r2SCAN gives Y2Pd4Ga3 (space group Cmce) a magnetic moment of 0.00 μB/atom. r2SCAN+U predicts that Mg8V5O16(112) surface (space group P1) has a H adsorption energy at an anion site of -0.63 eV. r2SCAN+rVV10 predicts that Ba15FeP48 (space group P1) has a ΔEf of -0.76 eV per atom. r2SCAN predicts that InTe2 (space group P-3m1) has a ΔEf of -0.23 eV per atom. r2SCAN+rVV10 gives Dy2PtSn (space group P21/m) a ΔEf of -1.14 eV per atom. r2SCAN gives ZrN (space group P63/mmc) a ρ of 7.23 g/cm^3, an energy above the lowest-energy combination of other phases of -92 meV per atom, a cohesive energy per atom of 7.19 eV per atom and a DOS(EF) of 0.10 per eV per atom. Measurements on ZrN (Fm-3m) find a cohesive energy of 335 kcal/mol. Measurements on ZrN (fcc, Fm-3m) find a density of 7.35 g/cm³. HSE06 predicts that strontium tellurate (space group Pbcn) has a theoretical smallest direct gap of 4.46 eV, a ρ of 5.01 g/cm^3 and an energy above the lowest-energy combination of other phases of -130 meV per atom. r2SCAN predicts that HfPt4Zn3 (space group Pmma) has a theoretical electronic band gap of 0.00 eV.